{"formula": "orthorhombic ZrTiSi", "sg": "Pnma", "case": "keeping the ZrNiSi lattice", "xc": "r2SCAN", "density of states within about 0.4 eV of the Fermi energy [states/eV per atom]": 0.734}
{"formula": "trigonal WTa2S2Se2Te2", "sg": "P3m1", "xc": "r2SCAN", "density of states within about 0.4 eV of the Fermi energy [states/eV per atom]": 0.556}
{"formula": "Cu2GaMnSe4", "sg": "I-42m", "xc": "r2SCAN", "density of states within about 0.2 eV of the Fermi energy [states/eV per atom]": 0.372, "degree of spin polarisation around EF [%]": 89.85, "highest spin magnetic moment among all atomic sites [Bohr magnetons]": 4.226}
{"formula": "monoclinic VSeS", "sg": "Pm", "xc": "rev-vdW-DF2", "net magnetic moment μ [μB per atom]": 0.1}